* CH<sub>3</sub>CHCH* → CH<sub>3</sub>CCH* + H* step on the Si-terminated RhSi(011) slab (MnP prototype, axes b < a < c): rev-vdW-DF2 (remark: not checked against measurements) reaction energy for separately adsorbed reactants and products 0.08 eV
* gas-phase reaction CH3N(CH3)CHO → HN(CH3)2 + CO: ωB97M-V//PBE0-D3(BJ) (remark: this method missed its lab check on main-group barriers) ΔH‡ at 298 K for one step 336.0 kJ mol⁻¹
* InGaZnO4 (space group P2/m), Hf on In's site next to interstitial O, Ga and Zn ordered in rows, charge 0, spin 1/2, on the In site with 6 O at a mean 2.19 Å, about Cs symmetry, nucleus: In with 6 O at 2.08 to 2.31 Å, 2.08 Å from the atom with the most spin, mean of 2 alike: HSE06 (remark: this charge is never the stable one; the isotropic part lacks core polarization) A<sub>iso</sub>(¹¹⁵In) -94.0 MHz, axial hyperfine parameter b for indium-115 (with A∥ = a + 2b) -1.30 MHz
* amorphous In-Ga-Zn oxide (In:Ga:Zn = 2:1:3), Zn atom (bonded to 4 O; 2.70 Å from the defect) at interstitial H (charge -1; as a hydroxyl; nearest metals Ga at 2.4 Å, Zn at 2.5 Å, Zn at 2.5 Å, In at 2.5 Å and Zn at 2.6 Å): LAK on r2SCAN geometries (remark: such values missed their lab check; a learned potential made the glass; it may ionize in a larger cell; metals trap two of the electrons, and in HSE06 such forms are almost never as stable as charge +1; includes a lasting rearrangement of the glass) ⁶⁷Zn quadrupole coupling constant (C_Q) 19.7 MHz
* polar Pca2₁ phase of ZrO<sub>2</sub> with 3.12 cat.% Gd and F on 1.56% of anion sites, stress-free, one Zr<sub>31</sub>GdO<sub>63</sub>F SQS, homogeneous ferroelectric reversal, oxygen shifting across the cation planes via the Pbcm phase: PBEsol (remark: the same calculation in r2SCAN+rVV10 missed its lab check; real films switch at far lower fields) intrinsic E<sub>c</sub> from the steepest slope of the path (forward) 14.3 MV/cm, intrinsic E<sub>c</sub> from the steepest slope of the path (backward) 14.2 MV/cm
* Re single atom on freestanding 1H-MoS<sub>2</sub> (monolayer) with a 21.8° tilt grain boundary of 5-7 dislocation cores and S-S bonds, at its adsorption site: r2SCAN+rVV10 (remark: this method missed its lab check) magnitude of z relative to the sheet midplane 0.00 Å
* polar orthorhombic (Pca2_1) Hf<sub>0.5</sub>Zr<sub>0.5</sub>O<sub>2</sub>, La on 3.12% of cation sites, Sc on 3.12% of cation sites, compensating O vacancies on 1.56% of O sites, zero stress, single Hf<sub>15</sub>Zr<sub>15</sub>LaScO<sub>63</sub> SQS cell, homogeneous polarization switching with polar and spacer layers interchanged: r2SCAN+rVV10 (remark: not checked against measurements) energy offset of the reversed-polarization state from the starting state, without dopant migration 16.1 meV per formula unit, half of the polarisation reversal 2P_s along the c-axis 48.4 μC cm⁻²
* Ni<sub>2</sub>SnP (space group Pnma), lattice constants b < c < a: r2SCAN lattice constant a 12.934 Å, b lattice parameter 3.556 Å, c-axis length 5.045 Å